gaseous SiCl(OH)⁺, doublet, cation of: chloro(hydroxo)silicon by ωB97X-D3(BJ) -> zero-point vibrational energy 0.422 eV
gaseous SiF2Cl2, name: dichlorodifluorosilane by ωB97X-D3(BJ) -> zero-point vibrational energy 0.272 eV, harmonic wavenumber of the lowest-frequency vibration 172 cm⁻¹, maximum harmonic wavenumber ν̃_max 992 cm⁻¹
gaseous RuO3F2⁺, doublet, rearranged, cation of: difluorotrioxoruthenium by ωB97X-D3(BJ) -> zero-point vibrational energy 0.401 eV, harmonic wavenumber of the lowest-frequency vibration 153 cm⁻¹, maximum harmonic wavenumber ν̃_max 1364 cm⁻¹
gaseous BiOF⁺, doublet, cation of: fluorooxobismuth by ωB97X-D3(BJ) -> zero-point vibrational energy 0.093 eV
gaseous RhCp(PF3)⁺, doublet, cation of: (cyclopentadienyl)(trifluorophosphine)rhodium by ωB97X-D3(BJ) -> zero-point vibrational energy 2.614 eV
gaseous Hf(OH)2⁻, doublet, anion of: dihydroxohafnium by ωB97X-D3(BJ) -> zero-point vibrational energy 0.629 eV, maximum harmonic wavenumber ν̃_max 4054 cm⁻¹
gaseous TeHPh⁻, doublet, anion of: hydrido(phenyl)tellurium by ωB97X-D3(BJ) (remark: the ion is at best metastable) -> zero-point vibrational energy 2.579 eV
gaseous [(AlF3)2]⁺, doublet, cation of: aluminium trifluoride dimer by ωB97X-D3(BJ) -> zero-point vibrational energy 0.478 eV, harmonic wavenumber of the lowest-frequency vibration 114 cm⁻¹, maximum harmonic wavenumber ν̃_max 1024 cm⁻¹